According to PBEsol, CaPd4In2Sn (R-3m, rhombohedral) has a formation energy per atom of -0.60 eV per atom.
At the PET-OMAD-S (machine-learned potential) level, Mg2B (C2/m, monoclinic) shows a formation energy per atom of -0.07 eV per atom.
According to r2SCAN, TiMnO4 (P2/c) (remark: not the ground state) has a formation energy per atom of -2.64 eV per atom.
At the PET-OMat-S (machine-learned potential) level, RuCo3Cu4Au (Imm2) shows a formation energy per atom of 0.21 eV per atom.
At the PBEsol level, BaSrHfS4 (P2_1/m, monoclinic) shows a formation energy per atom of -1.87 eV per atom.
According to HSE06, WCr (Pm-3m, cubic) (remark: doubtful: it includes the strain energy of another functional's geometry) has a formation energy per atom of 0.47 eV per atom.
At the r²SCAN+D3(BJ) level, Cd3HgO4 (Pmmm, orthorhombic) shows a formation energy per atom of -1.04 eV per atom.
According to r²SCAN+D3(BJ), Pt4Se3SO16 (Imm2, orthorhombic) has a formation energy per atom of -0.61 eV per atom.
At the r²SCAN+rVV10 level, LuScO3 (Pnma, orthorhombic) shows a formation energy per atom of -3.90 eV per atom.
According to r2SCAN, BaSr3Se3Te (Immm) has a formation energy per atom of -2.25 eV per atom.
According to rMS-RPBEl, VRu3 (Pm-3m, cubic) (remark: doubtful: it includes the strain energy of another functional's geometry) has a formation energy per atom of -0.10 eV per atom.
According to PBEsol, Al2GeS (I-42d, tetragonal) has a formation energy per atom of -0.39 eV per atom.
At the r2SCAN level, Mg3La3Cu3As2P4 (Cm) shows a formation energy per atom of -1.05 eV per atom.
According to r²SCAN+D3(BJ), a two-dimensional structure of Nb2Sn3S7Se3 (Cm, monoclinic) (1-layer) has a formation energy per atom of -0.66 eV per atom.
According to PBEsol, Mg2Cd8S6TeSe3 (Pm, monoclinic) has a formation energy per atom of -0.69 eV per atom.
At the r2SCAN level, Ba3Pd3GaSi2Ge6 (Fmm2, orthorhombic) shows a formation energy per atom of -0.57 eV per atom.
At the r²SCAN-L level, HfZr5Ru4 (P4/mmm) (remark: doubtful: it includes the strain energy of another functional's geometry) shows a formation energy per atom of -0.53 eV per atom.
According to PBEsol, LuMn2C2 (Fddd, orthorhombic) has a formation energy per atom of -0.39 eV per atom.
According to optB88-vdW, Mo5Cr3N8 (P3m1, trigonal) (remark: doubtful: it includes the strain energy of another functional's geometry) has a formation energy per atom of -0.62 eV per atom.
At the PET-OMAD-S (machine-learned potential) level, orthorhombic KCN (Pmmn, orthorhombic) shows a formation energy per atom of -0.23 eV per atom. In experiments on KCN (Fm-3m), the formation enthalpy is -113 kJ/mol, or -0.39 eV/atom (298 K).
According to r2SCAN, Mg2Zn6SeSTe6 (Cm) has a formation energy per atom of -0.79 eV per atom.
According to vdW-DF-cx, Ir4As4TeSe3 (R3) (remark: doubtful: it includes the strain energy of another functional's geometry) has a formation energy per atom of -0.48 eV per atom.
At the r2SCAN level, Cs2Hg2Br2ICl3 (Pm, monoclinic) shows a formation energy per atom of -1.30 eV per atom.
According to r²SCAN+rVV10, Nb3VO10 (Pm, monoclinic) has a formation energy per atom of -2.79 eV per atom.